When orthorhombic ordered Cs$_{0.5}$Rb$_{0.5}$NaTiO$_{3}$ (Amm2, orthorhombic) (uniaxial strain ∥ [100]: +3.6%) is calculated with r²SCAN, the volume per atom is 16 Å^3/atom.
We ran PET-MAD-S 1.6 (machine-learned potential) on cubic HfFeIrIn (F$\bar{4}$3m, cubic) (biaxially strained by +2.4% in the (110) plane) (remark: without LO-TO splitting) and found that its highest-frequency Γ mode without LO–TO splitting is 218 cm-1.
When orthorhombic SrLaAgSe$_{3}$ (Cmcm, orthorhombic) is calculated with GGA-PBEsol, the a is 4.238 Å, the b is 13.66 Å, the cell length c is 10.99 Å, the density is 5.963 g cm⁻³ and the mean distance to the closest neighbouring atom is 2.755 Å.
When tetragonal RuCu$_{3}$Al$_{4}$ (P4/mmm, tetragonal) is calculated with SOGGA (remark: without LO-TO splitting), the highest-frequency Γ mode without LO–TO splitting is 419 cm-1.
We ran PBEsol+DMFT on CaLuNi2As2 (P-3m1) and found that its largest long-lived d-shell local moment in the paramagnetic state is 0.058 μB, its maximum short-time (τ = 0) d-shell moment is 0.942 μB and its mass enhancement factor is 1.245.
When YTi2N3 (P-3m1) (on the lattice of YHf2N3) is calculated with vdW-DF2, the computed band gap is 0.0 eV.
When Cd2Ag3 (Immm) is calculated with HSE, the formation energy from the elements is -0.1 eV per atom.
When rhombohedral ZnSiN$_{2}$ (zinc silicon nitride) (R3m, rhombohedral) (at 2.5 GPa) is calculated with HSE, the computed minimum vertical band gap is 2.104 eV.
When trigonal RuRhPbO$_{6}$ (P312, trigonal) (at 8 GPa) is calculated with PET-OMat-S (machine-learned potential) (remark: without LO-TO splitting), the highest-frequency Γ mode without LO–TO splitting is 602 cm-1.
When rhombohedral TlPbTeCl (R3m, rhombohedral) is calculated with GGA-PBEsol, the C$_{13}$ is 22.89 GPa, the C$_{33}$ is 40.13 GPa, the C$_{44}$ is 12.73 GPa, the Hill-averaged Poisson ratio is 0.340, the polycrystalline longitudinal sound velocity is 2.434 km/s and the v$_{t}$ (polycrystal) is 1.200 km/s.
When TaRe3 (I-43m) is measured, the density is 19.3 g/cm³ (approximate). When TaRe3 (P2/m) is calculated with r²SCAN, the density is 19.87 g cm⁻³, the mean distance to the closest neighbouring atom is 2.675 Å, the a is 2.738 Å, the b is 4.422 Å, the cell length c is 5.192 Å and the conventional unit cell angle β is 100.5 deg.
We ran r²SCAN on TlCu3O2 (P2) (at 10 GPa) (remark: doubtful: two programs disagree under PBEsol) and found that its distance from Tl to its farthest first-shell neighbor is 2.787 Å.
We ran SevenNet-0 (machine-learned potential) on monoclinic Zr$_{2}$Co$_{2}$NiIr (C2/m, monoclinic) and found that its formation energy from the elements is -0.5 eV per atom.
We ran r²SCAN on tetragonal InAuSn (I4/mmm, tetragonal) and found that its formation energy from the elements is 0.0 eV per atom.
We ran HSEsol+SOC on cubic Cs$_{3}$TeO$_{4}$F (P$\bar{4}$3m, cubic) (biaxially strained by +3% in the (111) plane) and found that its computed minimum vertical band gap is 4.916 eV.
When fluorite-type PtSn$_{2}$ is calculated with GGA-PBEsol, the lowest zone-center optical phonon frequency (negative if imaginary) is 130.2 cm-1.